Calculated properties

BaSe₄Ta₂ (No. 57) was studied in HSE, where its formation energy equals -1.32 eV atom⁻¹. Within r²SCAN, BaO₃Ta (No. 221) is found to have a formation energy of -3.15 eV atom⁻¹. Within r²SCAN, K₄O₃Zn (No. 9) is found to have a formation energy of -1.36 eV atom⁻¹. Within HSEsol, Ge₂Si (No. 96) is found to have a formation energy of 0.16 eV atom⁻¹. AlCOSc (No. 166) was studied in HSE, where its formation energy equals -1.84 eV atom⁻¹. BaCu₂S₄ (No. 136) was studied in r²SCAN, where its formation energy equals -0.70 eV atom⁻¹. Bi₃In₄Sb (No. 215) was studied in r²SCAN+rVV10, where its formation energy equals -0.08 eV atom⁻¹. Within SCAN, SrSc2O4 (Pnma) is found to have a formation energy of -3.68 eV atom⁻¹. AlCo₂Si (No. 225) was studied in r²SCAN, where its formation energy equals -0.52 eV atom⁻¹. Zr2Nb2In (P4/mmm) was studied in r²SCAN, where its formation energy equals -0.15 eV atom⁻¹. Within r²SCAN, PdAs2 (C2/c) is found to have a formation energy of -0.33 eV atom⁻¹. Within r²SCAN, O₅Sc₂Ti (No. 8) is found to have a formation energy of -3.56 eV atom⁻¹. Within r²SCAN+rVV10, As₄In₃LiMg (No. 115) is found to have a formation energy of -0.49 eV atom⁻¹. Within r²SCAN, CoOsRe₃ (No. 51) is found to have a formation energy of -0.01 eV atom⁻¹. N₂ScTa (No. 194) was studied in r²SCAN, where its formation energy equals -1.85 eV atom⁻¹. Within BEEF-vdW, BaIr4Si4 (I4/m) is found to have a formation energy of -0.72 eV atom⁻¹.